Calculations on Zn₃MoN₄(100) surface (space group P-43m) (slab: large) with the study of adsorption in HSE06+D4 (starting from r²SCAN's structures) yield a hydrogen adsorption energy E_ads at the HSE06-D4 level of -0.61 eV.
With the study of adsorption in HSE06+D4 (starting from r²SCAN's structures), we obtain for MgGa₂SiP₄(110) surface (space group Pmn2₁) a hydrogen adsorption energy E_ads at the HSE06-D4 level of 0.58 eV.
With the study of adsorption in HSE06+D4 (starting from r²SCAN's structures), we obtain for Cu₇Ge₂(010) surface (space group P2₁/m) a hydrogen adsorption energy E_ads at the HSE06-D4 level of -0.48 eV, a sulfur adsorption energy E_ads at the HSE06-D4 level of -1.23 eV and a difference in adsorption energies ΔE_ads(H) − ΔE_ads(S) from D4-corrected HSE06 of 0.76 eV.
With the study of adsorption in HSE06+D4 (starting from r²SCAN+rVV10's structures), we obtain for InGaN₂(100) surface (space group Pna2₁) (slab: large) a hydrogen adsorption energy E_ads at the HSE06-D4 level of -1.44 eV.
With the study of adsorption in HSE06+D4 (starting from r²SCAN's structures), we obtain for Ti₄C₃N(01-18) surface (space group R-3m) a hydrogen adsorption energy E_ads at the HSE06-D4 level of -0.41 eV, a nitrogen adsorption energy E_ads at the HSE06-D4 level of 0.02 eV and a difference in adsorption energies ΔE_ads(H) − ΔE_ads(N) from D4-corrected HSE06 of -0.43 eV.
Calculations on Nd₂Bi₂Ti₃O₁₂(100) surface (space group Aea2) with the study of adsorption in HSE06+D4 (starting from r²SCAN's structures) yield a hydrogen adsorption energy E_ads at the HSE06-D4 level of 0.06 eV.
Calculations on Li₃SbS₄(101) surface (space group I-42m) with the study of adsorption in HSE06+D4 (starting from r²SCAN+rVV10's structures) yield a hydrogen adsorption energy E_ads at the HSE06-D4 level of 0.43 eV.
Calculations on NaCl-type ScP(100) surface with the study of adsorption in HSE06+D4 (starting from r²SCAN's structures) yield a hydrogen adsorption energy E_ads at the HSE06-D4 level of 0.66 eV, an energy of adsorption of CO from the D4-corrected HSE06 hybrid functional of -0.67 eV and a difference in adsorption energies (H minus CO) at the HSE06-D4 level of 1.32 eV.
With the study of adsorption in HSE06+D4 (starting from r²SCAN's structures), we obtain for La₄PdO₇(20-1) surface (space group C2/m) a hydrogen adsorption energy E_ads at the HSE06-D4 level of -0.45 eV.
Calculations on Sr₄PbO₆(11-20) surface (space group R-3c) (slab: large) with the study of adsorption in HSE06+D4 (starting from r²SCAN's structures) yield a hydrogen adsorption energy E_ads at the HSE06-D4 level of -0.89 eV.
With the study of adsorption in HSE06+D4 (starting from r²SCAN's structures), we obtain for zircon-type LuVO₄(100) surface a hydrogen adsorption energy E_ads at the HSE06-D4 level of -0.30 eV.
Calculations on chalcopyrite BeSiAs₂(110) surface (space group I-42d) (slab: large) with the study of adsorption in HSE06+D4 (starting from r²SCAN's structures) yield a hydrogen adsorption energy E_ads at the HSE06-D4 level of -0.34 eV.